DFT results

Compound; Space group; Case; Method; Remark; Result
SrPdPO5; #15; neutral lithium interstitial, 32-site supercell; GGA-PBEsol; -; near-Fermi-level density of states (DOS, window half-width ≈ 0.4 eV) 0.211 states/eV per atom
Sc-Nb-Co compound ScNbCo4; #216; -; SOGGA11; -; near-Fermi-level density of states (DOS, window half-width ≈ 0.4 eV) 1.323 states/eV per atom
RbGeO6I; P312; neutral He interstitial, 27-atom cell, from the pure elements; OFR2; doubtful: it includes the strain energy of another functional's geometry; energy of formation 0.07 eV
Co3Ni2Ag; P-6m2; (11-20) surface, 6.4 Å film; HISS; doubtful: it includes the strain energy of another functional's geometry; surface energy per unit area 0.93 J/m^2
niobium palladium sulfide (Nb3PdS6); #148; (11-20) facet, 8.7 Å thick layer; GGA-PBEsol; -; work function φ 5.35 eV
lutetium copper arsenide (LuCuAs2); #129; (100) facet, 5.7 Å thick layer; HSE; -; work function φ 4.66 eV
tungsten germanide (WGe2); #139; -; HSEsol; -; calculated bandgap energy 0.00 eV
Nb-Mo compound NbMo; #129; (100) facet, 9.0 Å thick layer; r²SCAN+SOC; -; surface energy per unit area 2.66 J/m^2
Mg-Ni-Ag compound Mg2NiAg; #123; -; PET-OMat-S (machine-learned potential); -; formation energy from the elements -0.19 eV per atom
Cd5S3Te2; #8; phosphorus-for-sulfur substitution (site 3 of 3), site fraction 1/9; PET-OMat-S (machine-learned potential); -; substitution energy 1.61 eV
Ca-Mg-La compound CaMgLa2; #99; (110) facet, 10.4 Å thick layer; r²SCAN; -; surface energy per unit area 0.67 J/m^2
magnesium iridium copper boride (Mg2Ir5CuB2); #127; -; LDA; doubtful; near-Fermi-level density of states (DOS, window half-width ≈ 0.4 eV) 0.517 states/eV per atom
bismuth indium telluride (Bi3InTe6); #36; (110) facet, 9.6 Å thick layer; HISS; -; calculated bandgap energy 1.59 eV
magnesium cadmium zinc sulfide (Mg6CdZnS8); #123; neutral vacancy on the magnesium sublattice (site 2 of 3), 32-atom supercell, referenced to the pure elements; r²SCAN; -; energy of formation 5.60 eV
La4Pt2Pd2As3P; #44; -; MACE-MPA-0 (machine-learned potential); -; "shear modulus (VRH average) 34.00 GPa; Young's modulus E in the Hill approximation 91.24 GPa; max. Γ phonon freq. (computed cell) 255.7 cm⁻¹; E_mix (ref. La2PtPdP2 and La2PtPdAs2, both P-6m2) 3.240 meV atom⁻¹; isotropic Poisson ratio (VRH) 0.342; aggregate compressional wave velocity VP 4.035 km s⁻¹"
Ag3ZnAl6; P-3m1; neutral Al-on-Ag antisite (site 2 of 2), 40-atom cell, from the pure elements; PET-OMat-S (machine-learned potential); -; energy of formation 0.49 eV